MnSn(BO3)2 (space group R-3), (01-12) surface / r²SCAN+U / surface energy: 0.96 J m⁻²
tetragonal Zn2SnO4 (space group P4122), (210)-oriented surface / r2SCAN / surface energy: 1.40 J m⁻²
cubic ZnRh2O4 (space group Fd-3m), (211)-oriented surface / r²SCAN+rVV10 (remark: may be polar) / surface energy: 2.16 J m⁻²
Sc3IrAl3Ge2 (space group P-62m), (11-21) surface / r2SCAN / surface energy: 1.55 J m⁻²
orthorhombic CdZnSb2 (space group P212121), (111)-oriented surface / r²SCAN+rVV10 / surface energy: 0.52 J m⁻²
tetragonal PtSnO4 (space group I41md), (100)-oriented surface / r2SCAN / surface energy: 1.47 J m⁻²
B2 CdO, (310)-oriented surface / r2SCAN / surface energy: 0.65 J m⁻²; vs expt.: CdO (Fm-3m): mean surface energy 0.5 J/m² (rough surface enthalpy from heat of dissolution of powder, heat of solution calorimetry)
hexagonal TiNiGa (space group P-62m), (0001)-oriented surface / r2SCAN / surface energy: 2.05 J m⁻²
monoclinic Ba2SiSe4 (space group P21/m), (011)-oriented surface / r2SCAN / surface energy: 0.28 J m⁻²
rhombohedral CdAlAsSe (space group R3m), (11-20)-oriented surface / r²SCAN+rVV10 / surface energy: 0.66 J m⁻²
rhombohedral Sc3GeTe2 (space group R-3m), (01-18)-oriented surface / r2SCAN / surface energy: 0.85 J m⁻²
ZrCu4Ag (space group F-43m), (111) surface / r2SCAN / surface energy: 1.76 J m⁻²
Mn2CoGe (space group Imm2), (010) surface / r2SCAN / surface energy: 1.53 J m⁻²
cubic ZrZn (space group Pm-3m), (221)-oriented surface / r²SCAN+rVV10 / surface energy: 2.21 J m⁻²
K5Li3Ti8O8(AsO4)8 (space group P1), (1-10) surface / r2SCAN (remark: may be polar) / surface energy: 1.00 J m⁻²
tetragonal Sr2Sb (space group I4/mmm), (110)-oriented surface / r²SCAN+rVV10 / surface energy: 0.54 J m⁻²
rhombohedral Ti4Rh3 (space group R-3), (3-2-12)-oriented surface / r2SCAN / surface energy: 1.92 J m⁻²
orthorhombic Na2Zn2Si2O7 (space group Ama2), (100)-oriented surface / r2SCAN / surface energy: 0.71 J m⁻²
monoclinic Cu2ScSe3 (space group C2/m), (20-1)-oriented surface / r2SCAN / surface energy: 0.26 J m⁻²
HgTeSe2 (space group P21), (001) surface / r²SCAN+rVV10 / surface energy: 0.20 J m⁻²
tetragonal Sc5Ag3 (space group P4/mmm), (104)-oriented surface / r2SCAN / surface energy: 1.19 J m⁻²
alpha-Gd, (10-10)-oriented surface / r2SCAN / surface energy: 1.01 J m⁻²
rhombohedral PbNb2O6 (space group R3m), (01-11)-oriented surface / r2SCAN / surface energy: 0.84 J m⁻²
orthorhombic KAuSn (space group Pnma), (011)-oriented surface / r2SCAN / surface energy: 0.37 J m⁻²
orthorhombic Sr2ThO4 (space group Pbam), (110)-oriented surface / r2SCAN / surface energy: 1.00 J m⁻²
orthorhombic Fe3Ir5 (space group Cmmm), (111)-oriented surface / r2SCAN / surface energy: 2.69 J m⁻²
tetragonal SrNdGaO4 (space group I4mm), (110)-oriented surface / r2SCAN (remark: may be polar) / surface energy: 2.42 J m⁻²
triclinic NaC10NF14 (space group P-1), (100)-oriented surface / r2SCAN (remark: perhaps lowered by a distortion) / surface energy: 0.04 J m⁻²
AuCu3-type YTl3 (space group Pm-3m), (111) surface / r2SCAN / surface energy: 0.55 J m⁻²
Na3PaO4 (space group I4/mmm), (100) surface / r2SCAN / surface energy: 0.67 J m⁻²
orthorhombic SrZnSb2 (space group Pnma), (301)-oriented surface / r2SCAN / surface energy: 0.46 J m⁻²
hexagonal Hf3SiC2 (space group P63/mmc), (0001)-oriented surface / r²SCAN+rVV10 / surface energy: 2.70 J m⁻²